Calculated properties

| compound | case | theory | remark | result |
|---|---|---|---|---|
| non-crystalline InGaZnO4 formed by cooling at 270 kelvin per picosecond | Zn atom (bonded to 4 O; to 3 O without the defect; 2.08 Å from the defect) at an O vacancy (charge +2; the missing O was bonded to 1 In and 3 Zn; nearest metals Zn at 1.9 Å, Zn at 2.1 Å, In at 2.6 Å, Zn at 2.9 Å and Ga at 3.3 Å) | r2SCAN | such values missed their lab check; a learned potential made the glass; includes a lasting rearrangement of the glass | nuclear quadrupole coupling constant C_Q of ⁶⁷Zn 28.4 MHz; asymmetry parameter η of the electric field gradient tensor 0.42 |
| amorphous SiO2 with 4.1 OH/nm² | reaction OH* + BuSH → SBu* + H2O (BuSH = butanethiol), 10 Pa gas pressure, 1.45 nm² cell | transition-state theory on HSE06-D3(BJ)//r²SCAN+rVV10 | r2SCAN+rVV10 missed its lab check on sticking probabilities; one patch of a glass that a learned potential made; the slab has a lower form | Arrhenius activation energy E_a with the adsorbed state as initial state, T = 250 °C 1.56 eV; log10 of the forward rate constant from the adsorbed state (s⁻¹) at 250 °C -3.1; log10 of the backward rate constant (s⁻¹) at 250 °C 9.5; decadic logarithm of the reaction probability per incident molecule at 250 °C -11.7 |
| elemental silicon (Si) | iridium at a substitutional site, defect charge +1, concentration 1e20 cm⁻³, carrier-phonon scattering not included | PBEsol (partly with r²SCAN force constants) + T-matrix and Boltzmann transport | the same calculation in r2SCAN missed its lab check on dopants that give free carriers; from a small supercell, whose images affect the defect strongly | κ_ph at T = 200 K 65.1 W/(m K); κ_ph at T = 400 K 39.9 W/(m K); κ_ph at T = 600 K 29.2 W/(m K) |